With ωB97X-D3(BJ), we obtain for the product complex of the gas-phase silylation Ni(Me-amd)2 + SiH4 → Ni(Me-amd)(SiH3) + HMe-amd (singlet; HMe-amd: N,N'-dimethylacetamidine, Me-amd: N,N'-dimethylacetamidinate) a r(Ni–N) of the scissile bond of 1.90 angstrom, a Mayer bond order of the reaction's scissile Ni–N bond of 0.54, a r(H–Si) of the scissile bond of 2.63 angstrom, a Mayer bond order of the reaction's scissile H–Si bond of 0.03, a distance between the Ni and Si atoms that become bonded in the reaction of 2.23 angstrom and a Ni-Si MBO (bond formed on reaction) of 0.91.
Calculations on the reaction W(C6H6)2* + O* → W(C6H6)* + cyclo[CH(O)CHCHCHCHCH]* on W(110) with rev-vdW-DF2 (remark: this method missed its lab check; only an estimate, as no saddle converged) yield an activation energy relative to the separately adsorbed reactants of 1.47 eV.
Calculations on diffusion of the Ge interstitial or interstitialcy along the Σ5 (001) twist grain boundary in diamond-cubic Si (charge state 0) with PBEsol (remark: not checked against measurements) yield a ΔE_m ([310]) of 1.33 eV, a ΔE_m ([-130]) of 1.51 eV, a lowest-direction migration energy relative to bulk of 0.82 eV and a migration barrier in the easiest direction minus the bulk's, plus the segregation energy of -0.55 eV.
Calculations on the Pt(111) slab with a single Ir-for-Pt substitution at 2.3 Å depth with BEEF-vdW on rescaled rev-vdW-DF2 geometries (remark: the same calculation in rev-vdW-DF2 missed its lab check on pure metals) yield an Ir-for-Pt substitution energy vs. solid iridium and platinum of 0.28 eV and a ΔE_seg (this site minus the equivalent site at 4.6 Å depth) of 0.04 eV.